Calculated properties

Pm-3m MgPd(110) on Cc Cu2GeS3(010) | r2SCAN+rVV10 with HSE06 band edges (remark: this method failed a lab check: a barrier's change between two metals on one substrate) | E_c − E_F at the interface: 0.382 eV | E_F − E_v at the interface: 0.848 eV
cubic Ca3SnO(100) contacted by tetragonal WSi2(001) | r2SCAN+rVV10 with HSE06 band edges (remark: this method failed a lab check: a barrier's change between two metals on one substrate) | E_c − E_F at the interface: 0.694 eV | E_F − E_v at the interface: -0.453 eV
cubic GaAs(110) contacted by hexagonal NiSb(0001), coincidence cell 4 | r2SCAN+rVV10 with HSE06 band edges (remark: this method failed a lab check: a barrier's change between two metals on one substrate) | E_c − E_F at the interface: 0.840 eV | E_F − E_v at the interface: 0.466 eV
monoclinic Y2SiO5(11-1) contacted by orthorhombic ZrSi2(021) | r2SCAN+rVV10 with HSE06 band edges (remark: this method failed a lab check: a barrier's change between two metals on one substrate) | E_c − E_F at the interface: 2.14 eV | E_F − E_v at the interface: 4.42 eV
tetragonal HfO2(100) contacted by tetragonal YSi2(001), coincidence cell 2 | r2SCAN+rVV10 with HSE06 band edges (remark: this method failed a lab check: a barrier's change between two metals on one substrate) | E_c − E_F at the interface: 1.82 eV | E_F − E_v at the interface: 4.48 eV
Imm2 Cu2GeTe3(101) on I41/amd GdVO4(100) | r2SCAN+rVV10 with HSE06 band edges (remark: this method failed a lab check: a barrier's change between two metals on one substrate; 4f levels left out) | E_c − E_F at the interface: 0.567 eV | E_F − E_v at the interface: 3.89 eV
tetragonal Mg2NF(100) contacted by tetragonal MoO2(100) | r2SCAN+rVV10 with HSE06 band edges (remark: this method failed a lab check: a barrier's change between two metals on one substrate) | E_c − E_F at the interface: 2.28 eV | E_F − E_v at the interface: 1.39 eV
cubic CuCl(100) contacted by cubic Pb(100) | r2SCAN+rVV10 with HSE06 band edges (remark: this method failed a lab check: a barrier's change between two metals on one substrate) | E_c − E_F at the interface: 1.35 eV | E_F − E_v at the interface: 1.01 eV
monolayer GeS on a NiTe2 electrode | r2SCAN+rVV10 with HSE06 band edges (remark: this method failed a lab check: a barrier's change between two contacts, against spectra) | E_c − E_F at the interface: 1.34 eV | E_F − E_v at the interface: 1.05 eV
tetragonal Zr3GeO8(101) contacted by orthorhombic Mo2C(101) | r2SCAN+rVV10 with HSE06 band edges (remark: this method failed a lab check: a barrier's change between two metals on one substrate) | E_c − E_F at the interface: 1.72 eV | E_F − E_v at the interface: 3.99 eV
Na contact on AlSb(110) | r2SCAN with HSE06 band edges (remark: this method failed a lab check: a barrier's change between two contacts on one III–V crystal; this method failed a lab check: a barrier's change between two nitrides or other such compounds on Si or Ge) | E_c − E_F at the interface: 0.660 eV | E_F − E_v at the interface: 0.911 eV
trigonal CaMg2Bi2(0001) contacted by rhombohedral Sb(0001) | r2SCAN+rVV10 with HSE06 band edges (remark: this method failed a lab check: a barrier's change between two metals on one substrate) | E_c − E_F at the interface: 1.04 eV
Nb2O5(111) (B-type pentoxide type)–Ni(111) interface | r2SCAN+rVV10 with HSE06 band edges | E_c − E_F at the interface: 0.604 eV
Cmcm ZrSi2(010) on R-3 ZnGeO3(0001) | r2SCAN+rVV10 with HSE06 band edges (remark: this method failed a lab check: a barrier's change between two metals on one substrate) | E_c − E_F at the interface: 0.132 eV | E_F − E_v at the interface: 4.33 eV
Co(0001) on Pb-ended PbTiO3(100) (tetragonal perovskite structure) | r2SCAN+rVV10 with HSE06 band edges | E_c − E_F at the interface: 1.02 eV
Sb(0001) on SrO(110) (rock salt structure) | r2SCAN+rVV10 with HSE06 band edges | E_c − E_F at the interface: 1.81 eV
Al2O3(100) (β-gallia structure)–Ir(001) interface | r2SCAN+rVV10 with HSE06 band edges | E_c − E_F at the interface: 3.24 eV
6H SiC(0001)B contacted by hexagonal Mg(0001) | r2SCAN+rVV10 with HSE06 band edges (remark: this method failed a lab check: a barrier's change between two metals on one substrate) | E_c − E_F at the interface: 0.790 eV | E_F − E_v at the interface: 2.12 eV
tetragonal BaO2(001) contacted by tetragonal WSi2(110) | r2SCAN+rVV10 with HSE06 band edges (remark: this method failed a lab check: a barrier's change between two metals on one substrate) | E_c − E_F at the interface: 1.89 eV | E_F − E_v at the interface: 1.97 eV
orthorhombic BaGeO3(001) contacted by hexagonal Re(10-10), coincidence cell 2 | r2SCAN+rVV10 with HSE06 band edges (remark: this method failed a lab check: a barrier's change between two metals on one substrate) | E_c − E_F at the interface: 0.106 eV | E_F − E_v at the interface: 5.40 eV
orthorhombic PbCl2(100) contacted by cubic RuAl(100) | r2SCAN+rVV10 with HSE06 band edges (remark: this method failed a lab check: a barrier's change between two metals on one substrate) | E_c − E_F at the interface: 2.21 eV | E_F − E_v at the interface: 2.04 eV
cubic ErAuSn(110) contacted by orthorhombic LaRh(010) | r2SCAN+rVV10 with HSE06 band edges (remark: this method failed a lab check: a barrier's change between two metals on one substrate; 4f levels left out) | E_c − E_F at the interface: 0.126 eV | E_F − E_v at the interface: -0.0997 eV
I4/mmm SrGa4(112) on R-3m NaScO2(10-14) | r2SCAN+rVV10 with HSE06 band edges (remark: this method failed a lab check: a barrier's change between two metals on one substrate) | E_c − E_F at the interface: 1.85 eV | E_F − E_v at the interface: 3.93 eV
monolayer WSe2 on a TiN(110) electrode | r2SCAN+rVV10 with HSE06 band edges (remark: this method failed a lab check: a barrier's change between two contacts, against spectra) | E_c − E_F at the interface: 0.429 eV | E_F − E_v at the interface: 1.32 eV